Computed values

HSE06 hybrid DFT gives a V_As+2H defect near the interface of Al2O3 on GaAs(001) with an Ga-terminated surface (d = 1.7 Å into GaAs, measured from interface 1 (Al2O3 on the upper, cation-terminated (001) face of GaAs)) (remark: one site in one model; the passivant doesn't stay bonded at the defect; the defect moves or rebonds away from this site; its depth differs with its charge) a net spin magnetic moment in charge state +3 of 0.00 Bohr magnetons.
RPBE molecular dynamics gives one impact of a neutral 25 eV He atom on initially bare Si(100), with buckled dimers (p(2×2)), after adding 13.5 F per nm² (incident along the normal, aimed at a point 0.1 Å from the highest Si atom, on a line that passes 1.30 Å from F 0.8 Å above the top and 1.50 Å from F 0.6 Å above the top, slab at 0 K) (remark: not checked against measurements; the pseudopotentials make the closest collision's repulsion too low; one trajectory, not a mean) a substrate broken-bond count (final state) of 0.00.
r2SCAN ΔSCF predicts that an In atom (with a share of the trapped electrons; neighbours O at 2.10, 2.42, 2.48, 2.49 and 2.56 Å; nearest metal Zn at 2.52 Å; 2.66 Å from the defect) at interstitial H (charge -1; as a hydroxyl; nearest metals Zn at 2.3 Å, Zn at 2.6 Å, In at 2.7 Å, In at 2.9 Å and In at 2.9 Å) in a-In–Ga–Zn–O with cation ratio In:Ga:Zn = 5:1:6 (remark: not checked against measurements; a learned potential made the glass; it may ionize in a larger cell; metals trap two of the electrons, and in HSE06 such forms are almost never as stable as charge +1; includes a lasting rearrangement of the glass; without the cell's charged background, about 0.2 eV higher per unit of positive charge) has an In 3d core-level binding energy shift relative to the In average in the defect-free film of -0.18 eV.
r2SCAN+rVV10 predicts that the removal of one surface atom as NH3(g) on GaN(10-10) terminated by one OH per top Ga and one H per top N, loaded with 6.1 HCl/nm² (in-plane supercell area: 0.99 nm2) (remark: not checked against measurements; a rebuilt layer, which a real surface needn't reach; an upper bound) has a removal energy of the most easily removed site found, with surface species providing any ligands of 1.47 eV.
r2SCAN meta-GGA gives InAlP2 (P-4m2) with Ge on 3.12% of the Al sites (3.4×10²⁰ cm⁻³) (ordered alloy, periodic array of neutral dopants, at the undoped r2SCAN lattice, no spin-orbit coupling) (remark: not checked against measurements) a VBM shift upon doping, with host-core alignment of -0.007 eV, a Bloch character retained by the valence band edge of 100 %, a projection of the VBM state onto Ge of 0.2 %, a VBM spin splitting (minority − majority) of 0.007 eV, a ΔEC on doping (host-core aligned) of -0.010 eV and a retained spectral weight at the conduction band minimum (CBM) of 100 %.
r2SCAN meta-GGA predicts that Cl on the Si site at the Pnma NiSi(010)/Ta-terminated WC-type TaN(0001) coincidence interface (substituting on the most open Si site, one solute atom per 1.42 nm², matched at 5:19 surface cells, rotated by 7.4°, TaN strained by 3.5% and -3%) (remark: not checked against measurements; an idealized interface, with no sites tried inside the TaN) has an E_seg relative to a substitutional site in bulk NiSi (negative if bound) of -1.39 eV.
HSE06 at r2SCAN's lattice predicts that C on O's site next to C on O's site in HfO2 (Pca21) (charge +4, at a 4-fold site of O, C1 symmetry, local vibrational mode: the 3rd highest of 4) (remark: its lab check passed, but had no case like this) has a harmonic vibrational frequency of 991 cm⁻¹.
B3LYP-D4/C-PCM with no outer waters gives aqueous-phase [CrO3(C2H4O2)] (tetrahedral, singlet, ligand bound by 1 carboxyl O, protonated at carboxyl O; ligand, in any protonation state: acetate) a Cr-O(carboxy) bond length of 1.901 Å, a r_min(Cr–O_oxo) of 1.587 Å and a longest Cr–O(oxo) distance of 1.599 Å.
GGA-PBEsol gives an ordered alloy with Pd substituting for 1 of 16 Ru atoms in Ru (P6_3/mmc) (Ru15Pd (P-6m2), uncharged cell) an average lattice parameter a referred to the host unit cell of 2.695 Å and an average c-axis length normalized to the host unit cell of 4.259 Å.
HSE06 hybrid DFT predicts that the Al_Si defect in zircon (ZrSiO4) (total magnetic moment 2 μB for q = +1 and 1 μB for q = 0) (remark: the same atoms are lower as another defect; from an extrapolated curve; such values missed their lab check) has a Franck–Condon energy EFC in final charge state +1, from the ground-state geometry of initial charge state 0 of 0.96 eV and a Huang–Rhys factor for lattice relaxation after the charge-state change 0 → +1, evaluated in charge state +1 of 22.
r2SCAN-D4//ωB97X-D3(BJ) gives the gas-phase dissociative electron attachment e⁻ + CrO2(OiPr)2 → CrO(OiPr)2 + O⁻ (remark: not checked against measurements; the double hybrid and the other functionals disagree) a thermochemical threshold at 0 K of 3.84 eV.
rev-vdW-DF2 gives the splitting of N2H4* into 2 NH2* on the iridium (111) facet bearing an acetylacetonate (acac) adlayer of 3.1 ligands per nm² (1.61 nm² cell, acac: acetylacetonate) (remark: this method missed its lab check on clean surfaces' barriers; the layer has a lower arrangement that the search missed; the search may have missed a lower arrangement of the layer; any barrier to entering the layer is left out) an ETS − E(gas-phase reactant) of -1.01 eV.
harmonic transition-state theory on rev-vdW-DF2 predicts that the reaction Rh(cod)(Cp)* → Rh(cod)* + (Cp)* on Rh(211) precovered with 1.1 (Cp) per nm² (1.78 nm² cell, cod: 1,5-cyclooctadiene) (remark: this method missed its lab check on clean surfaces' barriers; may be too fast, as any rise to the separated fragments isn't counted) has a log10 γ (reaction probability per gas-phase collision with the surface, no blocking by the layer, 300 °C) of 0.0.
ωB97X-D3(BJ) gives gaseous Ti(CF3)4⁺ (doublet, in loosely held pieces, cation of: tetrakis(trifluoromethyl)titanium) (remark: DFT may falsely share the charge between the ion's pieces) a vibrational zero-point energy of 1.506 eV.
r2SCAN+rVV10 predicts that the reaction O-AlMe2* + iPrOH → O-AlMe(OiPr)* + CH4 (co-reactant's ligand exchange; following O-H* + AlMe3 → O-AlMe2* + CH4; the grafted Al is bonded to one O and one OH of the surface) on α-cristobalite SiO2(101) at a hydroxyl coverage of 4.9 nm⁻² (one OH per silanol Si) (computational cell spanning 1.63 nm^2) has a lower bound on the imaginary frequency of the transition state of 1136 cm⁻¹.
PBEsol (partly with r2SCAN force constants) + T-matrix and Boltzmann transport predicts that the Cu_Si defect in 4H-SiC (P6_3mc) (polytype 4H, site Si_h, q = -2, unpaired electrons: 1, carrier scattering excluded, direction-averaged) (remark: the same calculation in r2SCAN missed its lab check on dopants that give free carriers; the defect's scattering is probably a little low; leaves out scattering by the defect's spin or reorientation; rough, as its electronic state depends on the k-points; sensitive to a small gap between the defect's levels) has a phonon thermal conductivity at 300 K and a defect density of 1 × 10¹⁷ cm⁻³ of 421 W m-1 K-1, a κL at 300 K with 1 × 10¹⁸ defects/cm³ of 388 W m-1 K-1, a phonon contribution to the thermal conductivity at 300 K with 1 × 10¹⁹ defects per cm³ of 283 W m-1 K-1 and a κL at 300 K with 1 × 10²⁰ defects/cm³ of 141 W m-1 K-1.
HSE06 on r2SCAN+rVV10 geometries predicts that Al/H co-substituted tetragonal HfO2 of space group P42/nmc, with Al on 6.25% of cation sites and H on 3.12% of anion sites (unstressed, disorder represented by a single Hf30Al2O62H2 quasirandom cell) (remark: the same calculation in r2SCAN+rVV10 missed its lab check) has a relative energy (polar Pca2_1 phase = 0) of 39.1 meV per formula unit.
HISS gives the V_O defect in theta-Al2O3 (3-fold Al-coordinated O site, mean distance 1.83 Å, total magnetic moment 1 μB for q = +1 and 0 μB for q = 0, metastable configuration for q = 0) (remark: one charge is never the lowest (negative U); such values missed their lab check) a photon energy of vertical emission on electron capture at charge +1, if radiative of 2.06 eV, a vertical photoionization energy for electron emission from charge state 0 of 5.44 eV, a vertical photoluminescence energy for hole capture at charge 0 of 2.40 eV and a vertical absorption energy for exciting a valence band electron to the defect at charge +1 of 5.77 eV.
rev-vdW-DF2 gives F_ad on CoSi(100) (mixed Co/Si termination) (F adlayer at 5.1 at./nm² (4 at./cell), energetically preferred site of the most weakly held atom, rest of the layer still on the surface) a signed vertical distance of F above the clean slab's top atoms of 1.74 Å, a d_min(F–Si) of 1.65 Å, a minimum separation between this F and the remaining F adatoms of 4.42 Å and a F Bader charge of -0.83 e.
G0W0@ωB97X-D3(BJ)//ωB97X-D3(BJ) predicts that gaseous IrCp(vtms) (name: (cyclopentadienyl)(vinyltrimethylsilane)iridium) (remark: not checked against measurements) has a negative of the energy of occupied level 1 relative to vacuum, counted from the highest, degenerate levels grouped of 6.5 eV, a negative of the energy of occupied level 2 relative to vacuum, counted from the highest, degenerate levels grouped of 7.6 eV, a negative of the energy of occupied level 3 relative to vacuum, counted from the highest, degenerate levels grouped of 8.1 eV, a negative of the energy of occupied level 4 relative to vacuum, counted from the highest, degenerate levels grouped of 8.3 eV, a negative of the energy of occupied level 5 relative to vacuum, counted from the highest, degenerate levels grouped of 9.3 eV and a negative of the energy of occupied level 6 relative to vacuum, counted from the highest, degenerate levels grouped of 10.0 eV.
B3LYP-D4/C-PCM predicts that the third transition state in the aqueous cleavage of the Si-O bond of Si(OH)2-O in the ring Si(OH)2O(SiH2O)4 (a cluster model of SiO2) by HF with HCl (3 further explicit waters, etchant at 1 mol/L, its parts already together, associative path; at this point: Si-O breaks) has a Si–O distance to the leaving group of 2.277 Å and an imag. freq. (abs. value) of 152 cm⁻¹.
RPBE//rev-vdW-DF2 predicts that the surface reaction RhCl3* → RhCl2* + Cl* on RhAl (110), Al/Rh-terminated, carrying 5.9 Cl per nm² beforehand (periodic surface cell of 1.01 square nanometres) (remark: the saddle has no imaginary mode on a rigid slab; any barrier to entering the layer is left out) has an ETS − E(gas-phase reactant) of -1.11 eV.
LAK on r2SCAN geometries gives a metal with a share of the trapped electrons at an O vacancy holding one H (charge -1; with two electrons trapped on metals) in a-In-Zn-O (cation ratio In:Zn = 1:2) (remark: such values missed their lab check; a learned potential made the glass; most sites may ionize in a larger cell; some sites include a lasting rearrangement of the glass; most sites are probably less stable than at charge +1) a mean absolute ⁶⁷Zn quadrupolar coupling constant C_Q over 19 sites where that atom is Zn of 22.5 MHz, a smallest absolute ⁶⁷Zn quadrupole coupling constant C_Q among 19 sites occupied by Zn of 7.0 MHz, a highest absolute value of C_Q(⁶⁷Zn) across 19 Zn-occupied sites of 47.0 MHz, a ⁶⁷Zn C_Q magnitude std. dev. (1σ, 19 Zn sites) of 12.6 MHz, a size of the quadrupole coupling C_Q of ⁶⁷Zn, mean over the 4 sites where it's bonded to 2 O of 43.4 MHz and a size of the quadrupole coupling C_Q of ⁶⁷Zn, mean over the 15 sites where it's bonded to 3 O of 16.9 MHz.
LAK on r2SCAN geometries predicts that an O atom (bonded to 4 In at 2.18 to 2.25 Å) in a-In-Zn-O (cation ratio In:Zn = 1:1) (quenched structure 5, no defects) (remark: such values missed their lab check; a learned potential made the glass) has a NQCC C_Q for ¹⁷O of -2.19 MHz.
r2SCAN+rVV10//rev-vdW-DF2 gives the reaction Ni(CH2CHCH2)(Cp)* → Ni(CH2CHCH)(Cp)* + H* on Al-terminated NiAl(100) (remark: the same calculation in rev-vdW-DF2 missed its lab check; the barrier may be too low, as DFT didn't follow the whole path) an energy barrier for the surface reaction from the adsorbed initial state of 0.88 eV and an ETS − E(gas-phase reactant) of -3.00 eV.
DD-PBE0 on HSE06 geometries predicts that Sn_Ga–Zn_Ga in beta-Ga2O3 (charge +1, spin 1/2, on the Ga site with 4 O at a mean 1.84 Å and the Ga site with 6 O at a mean 2.00 Å, about Cs symmetry, nucleus: Zn with 4 O at 1.87 to 2.02 Å, part of the defect, 2.02 Å from the atom with the most spin) has a CQ(⁶⁷Zn) of 28.5 MHz and a spin density integrated over the atom's Voronoi cell of 0.014 electrons.
RPBE//r2SCAN+rVV10 gives the reaction HI(g) → I(surface) + 1/2 H2(g) on bare buckled-dimer Ge(100), p(2×2) cell, following iodine adsorption to 1.6 × 10¹⁴ cm⁻² (in-plane supercell area: 1.28 nm2) (remark: r2SCAN+rVV10 missed its lab check on metals) an avg. reaction energy, zero to current coverage of -1.16 eV.
B3LYP-D4/C-PCM gives the first transition state in the aqueous cleavage of the Si-N bond of Si(OH)2F-NHSiH3 (a cluster model of silicon nitride) by HF with H3PO4 (3 further explicit waters, etchant at 1 mol/L, its parts already together, associative path; at this point: Si-O forms) a Si–N distance to the leaving group of 1.835 Å, an imag. freq. (abs. value) of 73 cm⁻¹, an incipient Si–O bond length of 2.416 Å and an attack angle relative to the bond to the leaving group of 72 degrees.
r2SCAN molecular dynamics predicts that the recoil ejection of Al(OH) from the surface of AlN(0001) fully capped at the top Al atoms by OH (three in four) and H2O (one in four) (individual trajectory after a 12.62 eV surface-normal kick toward the vacuum on Al(OH) as a whole, linked to the slab by 3 Al–N bonds, its Al located 2.28 Å below the uppermost atom, 1.00 nm² cell at 0 K) (remark: may be off, as the trajectory didn't conserve energy well) has a z(120.03 fs) − z(0) for Al(OH) of 3.52 Å, a z(150.03 fs) − z(0) for Al(OH) of 4.00 Å and a z(181.53 fs) − z(0) for Al(OH) of 4.52 Å.
GGA-PBEsol predicts that the band of the Mo-O stretch of O bonded to Ga and Mo (mixed with the Ga-O stretch of O bonded to Ga and Mo; bend of OH bonded to two Zn; one mode per cell) at the reacting site before the step O-MoO2Cl* + H2O → O-MoO2(OH)* + HCl (earlier: MoO2Cl2 binds at O-H and loses Cl as HCl) on a-InGaZnO4 (6.9 OH/nm²) (slab model with a cell area of 1.2 nm²) (remark: not checked against measurements; one small patch, and a learned potential made the glass) has a per-cell infrared absorption intensity for light polarized normal to the surface of 6.6 km/mol.
r2SCAN meta-GGA gives nitrogen trapped by the boron vacancy in HfB2 (P6/mmm) (N coordinated by 2 B) a Bader charge on N of -1.96 e and a volume of the N atom's Bader basin of 10.8 Å3.
r2SCAN molecular dynamics predicts that the recoil ejection of MoCl from the surface of initially clean Mo(110) with 3.6 Cl atoms added per nm² (kick along the outward normal to the group MoCl as a whole with ligands that it shared with its neighbours, which has 10 Mo-Mo and 2 Cl-Mo bonds to the surface and whose Mo lies 1.92 Å below the highest atom, 0.84 nm² cell at 0 K) (remark: this method missed its lab check on differences between elements' cohesive energies; the threshold for a recoil of one of its atoms alone could be quite different) has a threshold energy for recoil ejection of 9.12 eV and a ratio of the threshold recoil energy Tth to the fixed-atom removal energy E_rem of 1.07.